Calculated properties

| formula | case | theory | remark | result |
|---|---|---|---|---|
| gas-phase reaction [Ga(SiH3)3]2 → 2 Ga(SiH3)3 | - | a collision-limit estimate on CCSD(T)//PBE0-D3(BJ) | not checked against measurements | log10 of an upper bound on the high-pressure rate constant in s⁻¹ (200 °C) 11.1; log10 of an upper bound on the high-pressure rate constant in s⁻¹ (300 °C) 12.9 |
| hydroxylated β-Ga₂O₃ substrate, (010) face, OH site density 5.8 nm^-2 (terminal) and 5.8 nm^-2 (bridging) | reaction O-H* + SnCl4 → O-SnCl3* + HCl (first ligand exchange), surface cell area 1.37 nm² | HSE06-D3(BJ)//r²SCAN+rVV10 | r2SCAN+rVV10 missed its lab check on barriers; the saddle covers only part of the step | activation barrier (from the adsorbed state) 1.36 eV; transition-state energy (relative to the separated reactants) -0.53 eV; reverse barrier (from the adsorbed products) 0.10 eV; overall barrier (largest rise from any state to a later one, desorption included) 1.42 eV |